Calculated properties

the reaction ScI2* → ScI* + I* on Sc/Si-terminated ScSi(010) (axes c < a < b) by rev-vdW-DF2 (remark: this method missed its lab check) -> activation barrier from the adsorbed reactant 0.93 eV
rutile titanium(IV) oxide, point defect Os<sub>Ti</sub>, charge state +4 by r2SCAN meta-GGA (remark: such values missed their lab check) -> initial-state O 1s binding-energy shift from the perfect crystal (mean over 4 atoms 1.8 Å from the defect's centre) 1.49 eV, initial-state O 1s binding-energy shift from the perfect crystal (mean over 2 atoms 1.9 Å from the defect's centre) 0.99 eV, initial-state O 1s binding-energy shift from the perfect crystal (mean over 4 atoms 3.5 Å from the defect's centre, the lower in value of 2 sorts there) -0.05 eV, initial-state O 1s binding-energy shift from the perfect crystal (mean over 3 atoms 3.5 Å from the defect's centre, the higher in value of 2 sorts there) 0.03 eV, initial-state O 1s binding-energy shift from the perfect crystal (mean over 2 atoms 4.6 Å from the defect's centre) 0.22 eV
SiO<sub>2</sub>(101) (α-cristobalite, 4.9 single silanols/nm²), band of the antisymmetric Si-C stretch of CH3 bonded to Si (mixed with the motion of the slab's own bonds; rock of CH3 bonded to Si; 2 modes per cell) at the reacting site before the step O-SiMe3* + AlMe3 → O-AlMe2* + SiMe4 (earlier: SiMe3(NMe2) binds at O-H and loses NMe2 as HNMe2), supercell cross-section 1.6 nm² by GGA-PBEsol (remark: not checked against measurements; less sure, as it couples to atoms that were held; rough, from few k-points) -> infrared intensity (per cell, summed over both in-plane directions) 260 km/mol
OH-covered monoclinic HfO<sub>2</sub>(-111) (2.3 terminal OH nm⁻², 2.3 bridging OH nm⁻²), band of the Hf-O stretch of OH bonded to two Hf (one mode per cell) at the reacting site before the step O-H* + O-MoO2Cl* → (O)2MoO2* + HCl (earlier: MoO2Cl2 binds at O-H and loses Cl as HCl), supercell cross-section 1.3 nm² by rev-vdW-DF2 (remark: other bonds also changed, which the equation doesn't show) -> mean length of the stretching bonds 2.102 Å